Simulation summary

Compound  System  Functional  Remark  ΔE$_{seg}$ from the slab center, negative if favorable [eV per Sr]
unsupported 6-cation-layer Hf$_{0.5}$Zr$_{0.5}$O$_{2}$ ($\bar{1}$11) slab cleaved from the monoclinic P21/c phase  Hf and Zr in alternate planes, with 2 H2O taken up on each face, doped with 1 Sr for Hf and 1 O vacancy per 44 Å² cell, dopants in the outermost cation layer at the face with the higher vacuum level before doping  r2SCAN+rVV10  this method missed its lab check  -2.230